DFT results

CdAcPO (space group P4/nmm) was studied in DFT-r2SCAN, where its mean atomic volume equals 21 A^3/atom.
Within DFT-HSE06, BeGa2S4 (space group I-4) is found to have a calculated direct gap E$_{g}$^dir of 3.92 eV.